Computed values

Within HSE06 hybrid DFT, cubic W-Pd compound WPd₃ (Pm-3m, #221) is found to have a computed E_g of 0.00 eV.
Within HSE06+D3, rhombohedral ScSiSe₃ (R-3, #148) is found to have a computed minimum direct band gap of 2.204 eV.
Within HSE06 hybrid DFT, orthorhombic Mg₃OSe₂ (Immm, #71) is found to have a volume per atom of 16.5 Å3/atom.
tetragonal hafnium zirconium boride (HfZrB₂) (P4/mmm, #123) (in the HfZrC₂ lattice) was studied in r2SCAN meta-GGA, where its mean nearest-neighbour (NN) spacing equals 2.337 angstrom and its average distance from the B site to its 6 nearest neighbors equals 2.337 angstrom.
Within DFT (PBEsol), orthorhombic Cu₃SbTe₄ (Pmm2, #25) (ordered variant in Aem2) is found to have a ΔH_f of 0.02 eV/atom.
tetragonal Hf-Pd-Ga-Bi compound Hf₂Pd₂GaBi (P-4m2, #115) was studied in vdW-DF3-opt1, where its bulk modulus equals 129 GPa.
Within r2SCAN meta-GGA, triclinic tantalum niobium phosphide (TaNb₃P₈) (P1, #1) (+3.6% (001) biaxial strain) is found to have a maximum distance from Nb to its first-shell neighbors of 3.413 angstrom and a perpendicular strain ε_⊥ along the (001) normal of -2.490 %.
Within GFN1-xTB (tight binding), tetragonal vanadium molybdenum carbide (V₃MoC₄) (I4/mmm, #139) is found to have a volume per atom of 8.9 Å3/atom.
tetragonal lithium silver chromium oxide (LiAgCrO₄) (I-4, #82) was studied in HSE06 hybrid DFT, where its computed E_g equals 3.21 eV.
tetragonal Fe-Pt-Ni compound FePt₄Ni₄ (I4/mmm, #139) (uniaxially strained by -2.4% along [100], zero transverse strain) was studied in DFT (PBEsol), where its total magnetic moment per atom equals 0.74 μB/atom.
tetragonal manganese iron sulfide (MnFeS₂) (P-4m2, #115) (-1% (001) biaxial strain) was studied in rev-vdW-DF2 (remark: not the ground state; doubtful), where its m_L (most magnetic element) equals 0.013 μ_B, its strain energy E_s equals 1.334 meV per atom and its mean biaxial stress (tension positive) equals -1.020 GPa.
Within DFT (PBEsol), trigonal strontium lead magnesium hydride (SrPbMgH₆) (P3m1, #156) is found to have a strong-absorption onset (α = 10 μm⁻¹) of 2.603 eV, a 589 nm reflectivity of 31.85 %, an index of refraction n for 589 nm light of 3.587, a k (589 nm) of 0.108, an index of refraction n for 193 nm light of 1.479 and a k (193 nm) of 1.777.
trigonal W₂V₂STe₇ (P3m1, #156) (+2% (0001) biaxial strain) was studied in TM, where its near-Fermi-level density of states (DOS, window half-width ≈ 0.4 eV) equals 0.293 states/eV per atom, its spin polarization near E_F equals -10.86 % and its max. atomic spin moment m_s equals 0.996 μ_B.
Mn2CuAu3 (Cmmm) was studied in PET-OMat-S (machine-learned potential) (remark: doubtful: it relaxed to a cell whose proportions differ from the given one's by over 8%), where its Voigt–Reuss–Hill shear modulus equals 31.55 GPa, its Hill Young's modulus E_H equals 87.08 GPa, its largest normal-mode wavenumber at the simulation cell's Brillouin-zone center equals 198.3 cm^-1, its Hill-averaged Poisson ratio equals 0.380, its longitudinal wave velocity of the polycrystalline aggregate equals 3.509 km/s and its v_t (polycrystal) equals 1.543 km/s.
orthorhombic Mn-Ru compound MnRu₃ (Pmmn, #59) (in the MnFe₃ lattice) was studied in DFT (PBEsol), where its mean nearest-neighbour (NN) spacing equals 2.372 angstrom and its average distance from the Ru site to its 12 nearest neighbors equals 2.413 angstrom.
Within SCAN, trigonal Ru₅Pt₂Si₂Ge₂ (P3m1, #156) (at a pressure of 15 GPa) is found to have a computed E_g of 0.00 eV.
Within DFT (PBEsol), orthorhombic BaBF₅ (Pmn2₁, #31) is found to have an average electron effective mass of 0.56 m_0.
orthorhombic lead tin oxide (Pb₂SnO₄) (Pnma, #62) was studied in r2SCAN meta-GGA, where its directional harmonic mean hole mass ⟨1/m_h*⟩⁻¹ equals 2.159 m_0.
hcp Cd (P6₃/mmc, #194) (at a pressure of 4.5 GPa) was studied in optB88-vdW, where its near-Fermi-level density of states (DOS, window half-width ≈ 0.2 eV) equals 0.284 states/eV per atom.
Within OFR2, monoclinic iron silicide (Fe₅Si) (C2/m, #12) (non-spin-polarized) is found to have a near-Fermi-level density of states (DOS, window half-width ≈ 0.2 eV) of 1.546 states/eV per atom and a total energy with respect to the ferromagnetically initialised solution of 291.6 meV per Fe atom.
monoclinic HfZr₃Ni₂Ge₂Si₂ (Cm, #8) (-3% (010) biaxial strain) was studied in r2SCAN meta-GGA, where its volume per atom equals 15.7 Å3/atom.
Within DFT (PBEsol), tetragonal lanthanum cobalt platinum silicide (LaCoPtSi₂) (P4/nmm, #129) (ferromagnetic) is found to have a near-Fermi-level density of states (DOS, window half-width ≈ 0.2 eV) of 0.571 states/eV per atom, a spin polarization near E_F of 14.44 % and a max. atomic spin moment m_s of 0.481 μ_B.
cubic Li-Ni-In compound Li₂NiIn (F-43m, #216) (in the Li₂PtIn lattice) was studied in vdW-DF-cx, where its bulk modulus equals 43 GPa.
tetragonal Ti-Co-Pd compound Ti₂CoPd (P4/mmm, #123) was studied in HSE06 hybrid DFT (remark: doubtful: it includes the strain energy of another functional's geometry), where its ΔH_f equals -0.32 eV/atom.
monoclinic La₄As₂SSe₂ (C2/m, #12) (+2% [010] uniaxial strain) was studied in TASK (remark: doubtful: the gap is so narrow that the bands may be crossed or inverted), where its computed minimum direct band gap equals 0.414 eV.
Within SevenNet-l3i5 (machine-learned potential), PtRh3Al (Imm2) (remark: doubtful: it relaxed to a cell whose proportions differ from the given one's by over 8%) is found to have a volume per atom of 14.5 Å3/atom.
Within DFT-LDA, monoclinic Ti-Nb compound Ti₂Nb₇ (C2/m, #12) (at a pressure of 2 GPa) is found to have a computed E_g of 0.00 eV.
AlIn2GaP3Sb (Pm) was studied in HSE06 hybrid DFT, where its volume per atom equals 25.1 Å3/atom.
Ba2Cu2Cd2O5 (C2/m) was studied in GAM, where its average electron effective mass equals 0.46 m_0.
cubic chromium silver mercury selenide (Cr₄AgHgSe₈) (F-43m, #216) was studied in PET-OMat-S (machine-learned potential), where its minimum optical phonon frequency ω_min at the Γ point (imaginary modes negative) equals 61.24 cm^-1.
Within DFT (PBEsol), tetragonal La-Zn-Ga-Al compound LaZnGa₂Al₄ (P4/mmm, #123) is found to have a computed E_g of 0.00 eV.
L12 Pt₃Ag (Pm-3m, #221) (uniaxially strained by +1% along [110], zero transverse strain) was studied in DFT-LDA (remark: doubtful), where its near-Fermi-level density of states (DOS, window half-width ≈ 0.2 eV) equals 0.962 states/eV per atom.